- NiMnPd6S8 (space group #10), under uniaxial strain of +1% in the [100] direction: BEEF-vdW D(E) averaged from about 0.4 eV below to about 0.4 eV above EF 0.294 states/eV per atom, spin polarisation near the Fermi level -20.68 %, maximum site-projected spin moment 3.722 μ_B
- C16H8F2N2Se2 (space group P21/c): rVV10 D(E) averaged from about 0.4 eV below to about 0.4 eV above EF 0.089 states/eV per atom
- Zr2Nb2Cr6CoNi (space group P2/m): HSEsol D(E) averaged from about 0.4 eV below to about 0.4 eV above EF 0.782 states/eV per atom
- Cu4As6N12O (space group #217), pressurized to 12 GPa: MS1 (remark: doubtful: the average over energy may be far from the value at the Fermi level itself, and can even change the other way) D(E) averaged from about 0.4 eV below to about 0.4 eV above EF 0.393 states/eV per atom, spin polarisation near the Fermi level -73.77 %
- Pb2Ge3HgTe6 (space group #12): PBEsol D(E) averaged from about 0.4 eV below to about 0.4 eV above EF 0.309 states/eV per atom
- Sn4Ti (space group #65): HSE06+D3(BJ) D(E) averaged from about 0.4 eV below to about 0.4 eV above EF 0.352 states/eV per atom
- Ni2NbTaSi2 (space group #31), pressurized to 8 GPa: HSE06 D(E) averaged from about 0.4 eV below to about 0.4 eV above EF 0.385 states/eV per atom
- Al5Pd2NiCo2 (space group #2): HSE06 D(E) averaged from about 0.4 eV below to about 0.4 eV above EF 0.375 states/eV per atom
- Nb7Ta4 (space group #2), pressurized to 12 GPa: SG4 D(E) averaged from about 0.4 eV below to about 0.4 eV above EF 1.351 states/eV per atom
- Ge3Bi2Te6 (space group #160), pressurized to 6 GPa: LDA D(E) averaged from about 0.4 eV below to about 0.4 eV above EF 0.254 states/eV per atom
- Ti2FeCo9 (space group P4/mmm): PBEsol+SOC D(E) averaged from about 0.4 eV below to about 0.4 eV above EF 1.300 states/eV per atom, maximum site-projected spin moment 2.384 μ_B, maximum absolute m_orb over all atomic sites 0.066 μ_B
- Al3Ga3N4P2 (space group #156), under uniaxial strain of -4.5% in the [11-20] direction: revTPSS D(E) averaged from about 0.4 eV below to about 0.4 eV above EF 0.096 states/eV per atom
- CaMn2N3 (space group Cmcm): r²SCAN D(E) averaged from about 0.4 eV below to about 0.4 eV above EF 0.542 states/eV per atom
- PdNbSi (space group #62), +2% biaxial strain parallel to (001): PBEsol D(E) averaged from about 0.4 eV below to about 0.4 eV above EF 0.564 states/eV per atom, E_strained − E_unstrained 12.14 meV/atom, average in-plane stress (tensile positive) 6.474 GPa
- CGe13Si2 (space group #156), +2% biaxial strain parallel to (0001): HSE06 D(E) averaged from about 0.4 eV below to about 0.4 eV above EF 0.043 states/eV per atom
- Nb3VPt8 (space group Immm): HSE06 D(E) averaged from about 0.4 eV below to about 0.4 eV above EF 0.348 states/eV per atom
- HfTa3Nb4 (space group I41/amd): PBEsol D(E) averaged from about 0.4 eV below to about 0.4 eV above EF 1.433 states/eV per atom, energy difference ΔE with respect to the P4/mmm ordered configuration -2.800 meV/atom
- Ba2Ta3O8 (space group C2/m), on the lattice of Ba2Ru3O8: r²SCAN D(E) averaged from about 0.4 eV below to about 0.4 eV above EF 0.272 states/eV per atom
- Pd2Nb2GeSi (space group #26): HSEsol D(E) averaged from about 0.4 eV below to about 0.4 eV above EF 0.416 states/eV per atom
- Zn3Pt2Ce (space group #191): r²SCAN D(E) averaged from about 0.4 eV below to about 0.4 eV above EF 0.951 states/eV per atom, spin polarisation near the Fermi level 51.50 %, maximum site-projected spin moment 0.852 μ_B
- Y4Ge2SeS (space group R3m): PBEsol D(E) averaged from about 0.4 eV below to about 0.4 eV above EF 0.447 states/eV per atom
- Ti2W3Si2C7 (space group #160), pressurized to 3 GPa: r²SCAN (remark: doubtful: the average over energy may be far from the value at the Fermi level itself, and can even change the other way) D(E) averaged from about 0.4 eV below to about 0.4 eV above EF 0.372 states/eV per atom
- Ni8Pd2CoMn (space group #2): HSE12s D(E) averaged from about 0.4 eV below to about 0.4 eV above EF 0.255 states/eV per atom, spin polarisation near the Fermi level -19.92 %, maximum site-projected spin moment 4.310 μ_B
- Ta3WTi2C6 (space group P-3m1), -0.5% uniaxial strain along [11-20]: vdW-DF3-opt1 D(E) averaged from about 0.4 eV below to about 0.4 eV above EF 0.330 states/eV per atom, E_strained − E_unstrained 0.408 meV/atom, applied uniaxial stress (σ > 0 for tension) -2.503 GPa